DFT results

Crystal	Space group	Case	Functional	Remark	Result
O vacancy in a-In2O3	-	mean across samples	r2SCAN	a learned potential made the glass; not checked against measurements; the RPA puts such levels lower in energy; some of its traps are shallow in r2SCAN, and may ionise in a larger cell	energy of the conduction band minimum relative to the (+2/0) transition level, between each charge state's most favourable site -0.70 eV
rearranged form of bare C54-TiSi2(001), after adsorbing 5.1 H per nm²	-	1.57 nm² surface cell	r2SCAN+rVV10	-	φ 4.59 eV; Φ(modified) − Φ(unmodified) 0.08 eV
ZB GaN containing 16.7% calcium and 16.7% titanium (cation basis)	-	no applied stress, one SQS realization with cell contents Ga32Ca8Ti8N48	r2SCAN	the same calculation in HSE06 missed its lab check	theoretical energy gap (counting any defect levels) 1.94 eV
gas-phase dissociative electron attachment e⁻ + GaMe(OMe) → GaMe + OCH3⁻	-	-	PBE0-D3(BJ)//ωB97X-D3(BJ)	not checked against measurements	E_th (thermochemical, 0 K) 0.86 eV
gas-phase dissociative electron attachment e⁻ + ZrCpBr → ZrBr⁻ + Cp	-	-	ωB97M-V//ωB97X-D3(BJ)	not checked against measurements	E_th (thermochemical, 0 K) 3.82 eV
the second intermediate in the aqueous cleavage of the Si-N bond of Si(NH2)F2-N(SiH3)2 (a cluster model of silicon nitride) by acid hydrolysis with H3O⁺	-	3 further explicit waters, etchant at 1 mol/L, associative path; at this point: adduct	B3LYP-D4/C-PCM	-	Si–N(leaving group) distance 1.728 Å; new-bond length d(Si–O) 1.683 Å; angle between the newly bound group and the leaving group at the reaction center 126 deg
pristine copper (111) substrate	-	Si atom (bonded to 3 H and N) of intact adsorbed trisilylamine, surface coverage 1.14 nm⁻²	r2SCAN on r2SCAN+rVV10 geometries	-	Bader charge on Si in the ground state 2.71 e; Q_Bader of Si (final state, incl. core-hole charge) 1.92 e; adsorbate Bader electron gain in the core-hole state (overstates charge transfer) 0.68
ZB GaN containing 8.33% calcium and 8.33% silicon (cation basis)	-	no applied stress, one SQS realization with cell contents Ga40Ca4Si4N48	PBEsol	not checked against measurements	lattice parameter a 4.527 Å
gas-phase dissociation Ru(MeCp)(NH2) → Ru(NH2) + MeCp	-	-	ωB97M-V//ωB97X-D3(BJ)	not checked against measurements	energy required to break the bond at T = 0 K 4.38 eV
Ta(CH3)2Cl2* dissociation to Ta(CH3)Cl2* + CH3* on Al3Ta(110)-Al	-	-	rev-vdW-DF2	-	TS Ta···C distance (bond cleavage) 3.27 Å; modulus of the imaginary harmonic frequency of the transition structure on a rigid slab 60 1/cm; net atomic Bader charges summed over the adsorbate in the transition state -1.96 e; ZPE difference between transition state and initial state -0.01 eV
clean (0001) surface of ruthenium	-	reaction HfCp(OMe)3 → Hf(C5H5)(OMe)2* + OMe* (HfCp(OMe)3 = (cyclopentadienyl)trimethoxohafnium) at a full inhibitor layer of butanethiol (bound by BuSH → C4H9S* + ½ H2; 5.7 per nm²), 1.57 nm² supercell, gas pressure 10 Pa	transition-state theory on rev-vdW-DF2//r2SCAN+rVV10	not checked against measurements; a structure isn't fully relaxed; from a constrained structure, not a true saddle; with estimated vibrations	log10 k_fwd (k_fwd in s⁻¹, adsorbed reactant) at 250 °C -56.8
α-quartz SiO2(10-10) with 7.6 vicinal silanols per nm²	-	band of the Si-O stretch of OH bonded to Si (mixed with the motion of the slab's own bonds; the lower in wavenumber of 2 such; 5 modes per cell), 1.3 nm² cell	rev-vdW-DF2	-	average length of the stretching bonds 1.647 Å
perovskite BaSnO3	-	(110) film at -2% biaxial strain, space group Imma, pseudocubic axes a ≤ b	LDA	the same calculation in r2SCAN+rVV10 missed its lab check; functionals give different space groups; r2SCAN+rVV10 missed a lab check of how strain shifts anatase's soft mode	soft-mode frequency along the a axis 137 1/cm; frequency of the soft mode polarized along b 137 1/cm; soft-mode frequency along the c axis 141 1/cm; relative contribution of the soft mode to the lattice dielectric constant along a 0.12; soft-mode fraction of the ionic dielectric tensor component ε_ion,bb 0.12; fractional soft-mode contribution to ε_ion along c 0.27
atomic Cl adsorbed on W(110), with half a layer of O in threefold hollows (2×1)	-	coverage 0.88 per nm²	vdW-DF2	not checked against measurements	adsorption energy, negative when adsorption is favourable -3.20 eV; adsorption energy with respect to 1/2 Cl2(g) -2.07 eV
reaction [Ga(C2H7NO)(H2O)4]³⁺ ⇌ [Ga(C2H7NO)(OH)(H2O)3]²⁺ + H⁺ in aqueous solution	-	ligand, in any protonation state: ethanolamine	r2SCAN-D4/SMD//B3LYP-D4 with 12 explicit outer waters	the same calculation in ωB97M-V/SMD missed its lab check; the method's mean absolute error on like measurements is 2.6 log units	ionisation constant pKa at 25 °C 1.6
Ag at the bcc Mo Σ9 (221)[1-10] symmetric tilt GB	-	substitutional at a Mo site 2.3 Å from the GB plane, one solute per 0.89 nm²	r2SCAN	this method missed its lab check	segregation energy from substitutional solution in bulk molybdenum (negative when the solute is bound) -0.86 eV
gas-phase dissociation SnMe3(SiCl3) → SnMe2(SiCl3) + CH3	-	-	ωB97M-V//ωB97X-D3(BJ)	not checked against measurements	energy required to break the bond at T = 0 K 2.93 eV
Ni–ligand bond breaking in Ni(CH3N(CH2)CH2CH2N(CH3)CH3)Cl2* to produce NiCl2* + CH3N(CH2)CH2CH2N(CH3)CH3* on the Al/Ni-terminated NiAl(110) slab	-	-	r2SCAN+rVV10//rev-vdW-DF2	this method puts whole depositions too far uphill	reaction energy with each species adsorbed separately -0.05 eV
amorphous oxide with a metal composition of In:Ga:Zn = 2:2:1	-	O atom (bonded to 2 In and 1 Ga; 2.88 Å from the defect) at interstitial H (charge +1; as a hydroxyl; nearest metals Ga at 2.4 Å, In at 2.5 Å, Ga at 2.7 Å, Ga at 2.8 Å and In at 3.2 Å)	HSE06 on r2SCAN geometries	such values missed their lab check; a learned potential made the glass	oxygen-17 quadrupolar coupling C_Q 5.50 MHz
β-Ga2O3	C2/m	Sc migration by the vacancy mechanism, path: the lowest for long-range travel along one line, on Ga's site, paired with a vacancy of Ga, charge -3	r2SCAN	depends on the cell's size; a rival form or path lies close; not checked against measurements	migration energy E_m at ΔV/V_0 = -1.5% (hydrostatic) 1.987 eV; migration energy E_m at ΔV/V_0 = +1.5% (hydrostatic) 1.853 eV; migration energy at -2% biaxial strain in the (001) plane 1.733 eV; migration energy at +2% biaxial strain in the (001) plane 2.037 eV; migration barrier E_m, uniaxially stressed along [100] to -1% strain 1.833 eV; migration barrier E_m, uniaxially stressed along [100] to +1% strain 2.007 eV
a-InGaO (In:Ga = 3:1)	-	O atom (bonded to 4 In; 3.26 Å from the defect) at an O vacancy holding one H (charge +1; as H on metal; the missing O was bonded to 3 In; nearest metals In at 2.0 Å, In at 2.1 Å, In at 2.2 Å, In at 3.7 Å and In at 3.7 Å)	r2SCAN	such values missed their lab check; a learned potential made the glass	oxygen-17 quadrupolar coupling C_Q 2.00 MHz; quadrupolar asymmetry parameter η_Q 0.72
e + SiCl(OSiH3) → SiH3O + SiCl+ + 2e (dissociative ionization, gas phase)	-	-	ωB97M-V//ωB97X-D3(BJ)	not checked against measurements	E_th (thermochemical, 0 K) 12.64 eV
surface reaction CpH(ads) → Cp(ads) + H(ads) on CoAl(110) with Al/Co termination	-	-	optB88-vdW//rev-vdW-DF2	not checked against measurements	reaction energy with each species adsorbed separately -0.06 eV
lone Ru ad-atom on Ag(110)	-	-	transition-state theory on RPBE with r2SCAN+rVV10's prefactor	the same calculation in r2SCAN+rVV10 missed its lab check on barriers; the adatom is metastable, as it's lower once it enters or rearranges the surface	per-path rate constant for hopping in the lowest-barrier direction at 25 °C 610000 s⁻¹; per-path rate constant for hopping in the lowest-barrier direction at 100 °C 1.3e+07 s⁻¹; per-path rate constant for hopping in the lowest-barrier direction at 250 °C 4.2e+08 s⁻¹; per-path rate constant for hopping in the lowest-barrier direction at 400 °C 2.9e+09 s⁻¹
gaseous isopropylamine (iPrNH2)	-	C atom (bonded to 3 H and C; one of 2 alike), isolated molecular species	r2SCAN+rVV10	-	C-H bond distance 1.09 Å; C–C bond length 1.52 Å
V_O–H complex near the a-SiO2/a-InGaZnO4 interface	-	1.6 angstroms inside the SiO2 (amorphous) from interface 1	HSE06	one site in one model; the passivant doesn't stay bonded at the defect; an unsure charge correction; not checked against measurements	detachment energy of hydrogen as a free atom when the Fermi level lies at the valence band edge of amorphous InGaZnO4 4.74 eV; binding energy with respect to atomic H (positive = exothermic binding) at E_F = E_V + E_g/2 of amorphous InGaZnO4 3.42 eV; energy required to remove the H atom to a free atom, with the Fermi level at the CBM of amorphous InGaZnO4 2.11 eV
HCl surface species on a TaSi2(10-12) slab with silicon termination	-	-	optB88-vdW//rev-vdW-DF2	the same calculation in rev-vdW-DF2 missed its lab check	surface binding energy of the adsorbate, E_b (negative if bound) -0.28 eV
hydrogenated amorphous SiC with 42 atomic percent hydrogen (simulated as Si40C44H60)	-	reaction Si-CH3 + H2 → Si-H + CH4 of one molecule with one Si-CH3 bond, avg. over 3 typical bond sites	rev-vdW-DF2 on r2SCAN+rVV10 geometries	barely checked against measurements; the glass is a bond-switching model; probably about 0.2 eV too low, to judge by coupled cluster on molecules	transition-state energy relative to the gas-phase molecule and pristine glass 2.89 eV; ΔE‡ relative to the molecule's lowest minimum beside the bond 2.77 eV
Nb5B6	Cmmm	r2SCAN structure, axes a < c < b	LAK	-	ρ₀λ product along a (constant mean free path approximation) 11.6 ×10⁻¹⁶ Ω m²; b-axis ρ₀λ figure of merit in the constant-mean-free-path approximation 12.6 ×10⁻¹⁶ Ω m²; ρ₀λ product along c (constant mean free path approximation) 13.9 ×10⁻¹⁶ Ω m²; ρ×λ figure of merit (constant mean free path, from the isotropic average of the conductivity tensor) 12.6 ×10⁻¹⁶ Ω m²
2H-phase MoSe2 (P63/mmc) with 12.5% substitution of Nb for Mo (dopant density 2.0×10²¹ cm⁻³)	-	layered crystal in bulk form, neutral dopant superlattice, r2SCAN+rVV10 cell parameters of the undoped host, SOC excluded	TASK on r2SCAN+rVV10 geometries	the same calculation in HSE06 missed its lab check	m_opt (pristine host, rigid-band model, equal hole density) 1.01 m_0; rigid-band unscreened plasma energy of the pristine host at equal hole density 1.66 eV
Ruddlesden-Popper phase Sr4Ti3O10	-	(001) film at -3% biaxial strain, space group Cmce	r2SCAN+rVV10	not checked against measurements; the Ruddlesden-Popper cell can't hold tilts that may lower it	strain-induced energy change ΔE from the zero-stress state 388.1 meV per formula unit; average in-plane stress (tensile positive) -9.6 GPa
a-InZnO (In:Zn = 2:1)	-	O atom (neighbours Zn at 2.05 Å (which has 4 O), In at 2.06 Å (4 O), In at 2.16 Å (6 O), In at 2.24 Å (5 O)), defect-free, melt-quenched sample 1	r2SCAN ΔSCF	not checked against measurements; a learned potential made the glass	O 1s XPS binding energy shift vs. the mean over O atoms in the defect-free film 0.31 eV